Calculated properties

| Compound | Space group | Case | Theory | Remark | Result |
|---|---|---|---|---|---|
| K5PdAgO2 | P4/mmm, No. 123 | +2% uniaxial strain along [001] | DFT-PBEsol | - | average volume per atom 28.9 A^3/atom |
| TaAl2 | P6_422, No. 181 | - | DFT-r2SCAN | - | lattice constant a 4.991 Å; lattice constant c 6.924 Å; ρ_calc 7.834 g/cc; nearest-neighbor distance averaged over all atoms 2.710 Å; shortest Al nearest-neighbor distance 2.710 Å |
| Ba2SrIn3Si3H3 | R3, No. 146 | - | HSE12 | - | calculated minimum vertical band gap 1.708 eV; median energy of optical transitions 3.562 eV |
| Na2BePbP2 | P3m1 | - | DFT-r2SCAN | - | hole effective mass (harmonic mean over directions) 0.283 m₀; isotropic shear modulus μ (Hill approximation) 18.59 GPa; Young's modulus (Voigt–Reuss–Hill average) 48.07 GPa; elastic stiffness c11 115.5 GPa; elastic stiffness c12 25.61 GPa |
| 4Hb-TaS2 | P6_3/mmc, No. 194 | -3% uniaxial strain along [1-100] | rev-vdW-DF2 | - | DOS near EF (about ±0.4 eV) 0.510 states/eV per atom; energy relative to the unstrained structure 9.917 meV/atom; uniaxial tensile stress (negative in compression) -5.481 GPa |
| TiTaNiCu2 | P4/nmm, No. 129 | -3.6% biaxial strain in the (110) plane | DFT-r2SCAN | - | average volume per atom 13.1 A^3/atom |
| TaTi5Co2 | P-4m2, No. 115 | - | DFT-PBEsol | doubtful: the cell is unstable against strain in DFT | elastic stiffness c11 215.2 GPa; elastic stiffness c12 138.7 GPa; elastic stiffness c13 123.2 GPa; elastic stiffness c33 259.2 GPa; elastic stiffness c44 -0.70 GPa |
| V5RhSi2 | P-4m2 | - | DFT-r2SCAN | - | DOS near EF (about ±0.2 eV) 0.662 states/eV per atom |
| W2VSnSe8 | P3m1, No. 156 | - | DFT (LDA) | - | magnetic moment per atom 0.07 μ_B/atom |
| EuAgTeF | P4/nmm, No. 129 | on the lattice of EuAgSeF | DFT-r2SCAN | - | maximum local spin moment 6.547 Bohr magnetons |
| Co4Ni3Cu | P2/m | - | DFT-PBEsol | - | average volume per atom 10.5 A^3/atom |
| CrCo2PdN | P4/mmm, No. 123 | - | LAK | - | average volume per atom 12.2 A^3/atom |
| Ba3Bi2N7 | I4/mmm, No. 139 | on the lattice of Ba3Bi2O7 | DFT (LDA) | - | DOS near EF (about ±0.4 eV) 1.062 states/eV per atom |
| Pt9AlSn2 | P4/mmm, No. 123 | - | DFT-r2SCAN | - | average volume per atom 15.8 A^3/atom |
| Sb5B2P5As2 | Imm2, No. 44 | on the lattice of In5B2P5As2 | DFT-HSE06 | - | calculated E_gap 0.00 eV |
| ScTi2NiO6 | R3 | - | MS0 | doubtful: it includes the strain energy of another functional's geometry | enthalpy of formation -2.95 eV per atom |